crystal; case; method; remark; result
entrance-channel complex of the gas-phase ZrH₂F₂ + AlH₃ → ZrH₃F + AlH₂F exchange reaction; spin-zero state; ωB97X-D3(BJ); -; "entropy minus the summed entropies of the isolated reactants, all at 1 bar and 298 K -144.7 J/(mol K); zirconium–aluminum interatomic distance for the additional bond joining the reactants 2.66 Å; Zr-Al Mayer bond order (extra bond between the reactants) 0.52; zirconium–hydrogen interatomic distance for the additional bond joining the reactants 2.18 Å; Zr-H Mayer bond order (extra bond between the reactants) 0.27; hydrogen–aluminum interatomic distance for the additional bond joining the reactants 1.65 Å"
w-AlN(0001) capacitor (W(110) electrodes, shorted, V = 0); 8 cation planes thick, bcc W strained to fit the film, abrupt single-domain model, polarized from bottom to top, with one N vacancy in the layer of cation plane 2 from the bottom, one per 42 Å², neutral cell; LDA on r²SCAN+rVV10 geometries; not checked against measurements; ΔE_vac (ref. N₂, 0 K, uncorrected) 5.18 eV